CaPdGa2Ge (space group #107) by DFT-r2SCAN => phonon-limited resistivity at 300 K 17.6 μΩ cm
CdYZn4 (space group P6/mmm), on the lattice of MgYZn4 by DFT-PBEsol => phonon-limited resistivity at 300 K 26.9 μΩ cm
NbV3CN3 (space group #156), at the lattice parameters of NbW3CN3 by DFT-r2SCAN => phonon-limited resistivity at 300 K 65.7 μΩ cm
SrPtGe2Si (space group #107) by DFT-r2SCAN => phonon-limited resistivity at 300 K 20.0 μΩ cm